Q: What does DSH give for the point defect In_Ca (site 3 of 3) in breyite (CaSiO₃) (1-in-6 replacement)?
A: The calculated electronic gap between occupied and empty levels is 2.973 eV, the total spin moment per cell is 1 Bohr magnetons and the highest spin magnetic moment among all atomic sites is 0.250 Bohr magnetons.